First-principles data

Within HSE06, silicon-site platinum in 4H-silicon carbide (P6_3mc, hexagonal) (4H, hexagonal Si site, charge state +2) (remark: from a small supercell, whose images affect the defect strongly) is found to have a distance between Pt and its 3 nearest C neighbours of 1.99 angstrom, a spring constant along the Pt–C axis for each of the 3 nearest C atoms of 10.0 eV/Å², an interatomic distance r(Pt–C) to the 4th closest C atom of 2.01 angstrom and a k_stretch(Pt–C) for the 4th nearest C of 9.4 eV/Å².

Within PBEsol at r2SCAN's lattice, oxygen-site carbon in corundum (alumina) (C1-symmetric defect with net charge +2) is found to have an average distance between the defect C atom and 2 neighboring O atoms of 1.550 angstrom.

The (101) surface of HfSi (Pnma) (outer planes as cut: Si/Si/HfSi/Hf at depths of 0.0/0.8/1.2/2.3 Å, axes: 6.9 × 3.8 × 5.2 Å) was studied in r2SCAN+rVV10//rev-vdW-DF2 (remark: not checked against measurements), where its γ_surf (at mid-range chemical potentials) equals 2.4 J/m^2.

Within r2SCAN with semicore states, a Zn atom (bonded to 4 O at 1.87 to 2.15 Å) in low-density a-InGaZnO4 model with ρ = 5.53 g·cm⁻³ (defect-free quenched configuration #7) (remark: such values missed their lab check; a learned potential made the glass) is found to have a QCC C_Q for Zn-67 of -32.5 MHz.

gaseous RhCl(NH2) (name: amidochlororhodium) was studied in r2SCAN-D4//ωB97X-D3(BJ) (remark: not checked against measurements), where its VDE (anion) equals 2.31 eV.

an extra Cu atom in amorphous Si2N2O (charge +1, mean over cells) was studied in HSE06 on r2SCAN geometries (remark: not checked against measurements; a learned potential made the glass; the guest binds to a flaw of the glass in some cells), where its E_m for migration 10 Å away from the lowest-energy site equals 1.78 eV.

2H-MoS2 (P63/mmc) with V on 12.5% of the Mo sites (2.3×10²¹ cm⁻³) (bulk layered crystal, periodic array of neutral dopants, at the undoped r2SCAN+rVV10 lattice, no spin-orbit coupling) was studied in LAK on r2SCAN+rVV10 geometries (remark: the same calculation in HSE06 missed its lab check), where its conductivity effective mass along c for the undoped host with rigid bands at the same hole concentration equals 1.14 m_0 and its hole optical effective mass perpendicular to c from the rigid bands of the pristine host at equal carrier density equals 0.899 m_0.

An S atom (bonded to 2 H, and to 2 Rh of the surface) of intact adsorbed H2S on bare Rh(111) (coverage 1.01 per nm²) was studied in RPBE ΔSCF on r2SCAN+rVV10 geometries (remark: at best metastable, as a reacted form is lower), where its S 2p3/2 core-electron binding energy (CEBE) from E_F on a scale anchored to one measured line equals 164.15 eV.